Computed values

tetragonal NbHf₂CN₂ (space group #107) by HSEsol → calculated energy band gap 0.00 eV
monoclinic ordered InP₀.₅Sb₀.₅ (space group #11) by WC → mean density of states in a window of roughly ±0.2 eV centred on EF 0.393 states/eV per atom
(010) monoclinic silver(I) permanganate surface (space group #14), 12.5 Å film by hybrid DFT (HSE06) → calculated energy band gap 2.21 eV
ordered In₀.₅Ga₀.₅N, (100)-oriented film, about 8 Å thick ({11-20} on the underlying hexagonal axes), with Al for the outermost In by DFT (LDA) → ionization potential (IP) 5.84 eV
orthorhombic Ni₃La₄Sb₈ (space group #42), neutral Ni monovacancy (site 1 of 2), 30-atom cell by DFT (r2SCAN) → average outward relaxation of the first-neighbor shell around the defect -0.021 Å, maximum atomic displacement in the host lattice 0.059 Å
(100) orthorhombic potassium sulfhydrate surface (space group #63), 9.3 Å film by SCAN → calculated energy band gap 3.77 eV
(11-20) trigonal cobalt monoaluminide surface (space group #156), 8.0 Å film by HSE03 → magnetization M 0.86 μ_B/atom
SrRh2P2 (space group I4/mmm), neutral P-on-Rh antisite, 25-atom cell, from the pure elements by DFT-PBEsol → ΔEf 2.21 eV
orthorhombic Ni₅B₃ (space group #69), Ni-site Zn (4-fold site), 1 in 20 by DFT-PBEsol → mean density of states in a window of roughly ±0.4 eV centred on EF 0.493 states/eV per atom
(100) tetragonal ordered Cd₀.₄Zn₀.₆S₀.₈Se₀.₂ surface (space group #119), 3.9 Å film by DFT-PBEsol → ionization potential (IP) 5.82 eV
trigonal PtSr₃ (space group #149), Sr-site K, 1 in 18 by DFT (r2SCAN) → energy of substitution 0.94 eV
(001) monoclinic V₂Ti₂C₃ surface (space group #12), 9.9 Å film by DFT-PBEsol → spin polarization around the Fermi energy -1.99 %, maximum local spin moment 0.558 μB
monoclinic SnHgAg₂S₂Se₂ (space group #5), S-site Br, 1 in 8 by hybrid DFT (HSE06) → calculated width of the largest electronic gap close to EF 0.440 eV, calculated HOMO-LUMO gap 0.000 eV
orthorhombic Al₂Ga₃In₂Sb₇ (space group #44), neutral Al self-interstitial, 28-atom cell, from the pure elements by DFT (LDA) (remark: doubtful: it includes the strain energy of another functional's geometry) → ΔEf 1.86 eV
(11-20) hexagonal caesium nickel bromide surface (space group #194), 11.1 Å film by HISS → ionization potential (IP) 7.05 eV
(100) orthorhombic strontium dioxide surface (space group #63), 10.3 Å film by DFT (r2SCAN) → surface formation energy 0.44 J/m^2
rhombohedral GaGeSe (space group #166) by r2SCAN+rVV10 → effective mass of electrons 0.10 m_0
monoclinic Zn₂Ge₃O₈ (space group #12) by DFT-PBEsol → incompressibility 161 GPa
(010) orthorhombic In₅TaTi₆ surface (space group #65), 19.7 Å film by PET-OMAD-S (machine-learned potential) → surface formation energy 1.24 J/m^2
(10-10) hexagonal Cu₃LaGe₂ surface (space group #194), 10.6 Å film by hybrid DFT (HSE06) → calculated energy band gap 0.00 eV
Ga2Si2O7 (space group P21/c), (010) surface, 9.4 Å film by DFT (LDA) → ionization potential (IP) 7.92 eV
Zr4Se2TeS5 (space group Cm) by r2SCAN+D3(BJ) → mean bond length at the Te site for 3-fold coordination 2.888 Å, mean bond length at the S site for 3-fold coordination 2.568 Å
monoclinic ordered SrS₀.₈Se₀.₂ (space group #12) by hybrid DFT (HSE06) → length of lattice vector a 14.27 Å, b-axis lattice constant 4.300 Å, c lattice constant 10.54 Å, calculated density 3.809 g/cm³, mean nearest-neighbor separation 3.015 Å, angle β between the conventional lattice vectors a and c 119.5 degrees
In3GaAs3Sb (space group Pm), Zn substituting for In (next to 2 As and 2 Sb), 1 in 12 by DFT-PBEsol → calculated HOMO-LUMO gap 0.000 eV
trigonal Au₆Sr₂Ge₃ (space group #157), neutral Au monovacancy (10-fold site), 33-atom cell by hybrid DFT (HSE06) → mean density of states in a window of roughly ±0.4 eV centred on EF 0.356 states/eV per atom
tetragonal ZnPt₅As (space group #123), As-site P, 1 in 4 by DFT (r2SCAN) → energy of substitution -0.67 eV
monoclinic Al₁₂Ga₉In₃GeAs₂₃ (space group #8) by hybrid DFT (HSE06) (remark: doubtful) → calculated width of the largest electronic gap close to EF 1.331 eV
monoclinic CrInScF₆ (space group #5), neutral F self-interstitial, 27-atom cell, from the pure elements by DFT (LDA) (remark: doubtful: it includes the strain energy of another functional's geometry) → ΔEf -4.01 eV
hexagonal Mn₆Ge₂P (space group #189) by DFT (LDA) (remark: doubtful: it includes the strain energy of another functional's geometry) → formation energy per atom -0.07 eV atom⁻¹
Hf4AlGe7 (space group C2), Zn substituting for Al, 1 in 4 by hybrid DFT (HSE06) → energy of substitution 0.42 eV
L12 Ni₃Mn (space group #221), Mn-site Au, 1 in 8 by DFT-PBEsol → energy of substitution 1.04 eV
monoclinic Zn₆Cd₃Se₃AsTe₅ (space group #8), middle pair by CHGNet 0.3.0 (machine-learned potential) → pair association energy (negative favors association) 0.020 eV